## Hf2TaCo4Ge2Si2 (Imm2, #44)
HSE results
remark: doubtful: it includes the strain energy of another functional's geometry
formation energy: -0.50 eV per atom

## Ta3Nb4N7 (I4/mmm, #139)
PET-OMAD-S (machine-learned potential) results
formation energy: -1.19 eV per atom

## Sn2SiGeS4Se4 (P-1, #2)
rev-vdW-DF2 results
formation energy: -0.34 eV per atom

## Ba2IrCuS4O2 (C2/m)
GGA-PBEsol results
formation energy: -1.15 eV per atom

## HfZrPt2AlBi (I-4, #82)
GGA-PBEsol results
formation energy: -0.89 eV per atom

## CaZnSbH (R3m, #160)
MS2 results
remark: doubtful: it includes the strain energy of another functional's geometry
formation energy: -0.53 eV per atom

## Nb2W3MoC6 (Pmm2, #25)
PET-OMat-S (machine-learned potential) results
formation energy: -0.20 eV per atom

## La2YAg6Al6 (Fmmm, #69)
r²SCAN+D3(BJ)-ATM results
remark: doubtful: it includes the strain energy of another functional's geometry
formation energy: -0.33 eV per atom

## BaCa3Zn4Sn4 (Cm, #8)
GGA-PBEsol results
formation energy: -0.53 eV per atom

## TiTa4C4 (I4/m, #87)
OFR2 results
remark: doubtful: it includes the strain energy of another functional's geometry
formation energy: -0.78 eV per atom

## Hf2MoPd (P4/mmm, #123)
LDA results
remark: doubtful: it includes the strain energy of another functional's geometry
formation energy: -0.45 eV per atom

## Ca2PbBr6 (C2/m, #12)
LDA results
remark: doubtful: it includes the strain energy of another functional's geometry
formation energy: -1.99 eV per atom

## B8N3P4As (Pmm2)
optPBE-vdW results
formation energy: -0.25 eV per atom

## MgCd2ZnTe4 (P-42m, #111)
SCAN+rVV10 results
formation energy: -0.56 eV per atom

## Ca3PdZn8 (C2/m, #12)
optB88-vdW results
remark: doubtful: it includes the strain energy of another functional's geometry
formation energy: -0.43 eV per atom

## InAuAs2 (C2/m, #12)
r²SCAN results
formation energy: -0.17 eV per atom

## SmScSi (I4/mmm, #139)
r²SCAN results
remark: doubtful: it includes the strain energy of another functional's geometry
formation energy: -0.64 eV per atom

## Mn4Ir2Rh4Pt2AlGa3 (Fmm2)
SevenNet-0 (machine-learned potential) results
formation energy: -0.54 eV per atom

## SnGe2C4Si (I-4, #82)
r²SCAN+D3(BJ) results
formation energy: 0.28 eV per atom

## Zr2NiAu3Al2 (P3m1, #156)
MACE-MPA-0 (machine-learned potential) results
formation energy: -0.58 eV per atom

## YRhAl4Ge2 (R-3m, #166)
PET-OMAD-S (machine-learned potential) results
formation energy: -0.60 eV per atom

## Sr2PdTeO6 (C2/m, #12)
optB86b-vdW results
remark: doubtful: it includes the strain energy of another functional's geometry
formation energy: -1.99 eV per atom

## Ni5GeS2 (I4/mmm, #139)
r²SCAN+rVV10 results
formation energy: -0.41 eV per atom

## Ti5Te4 (I4/m)
MACE-MPA-0 (machine-learned potential) results
formation energy: -0.71 eV per atom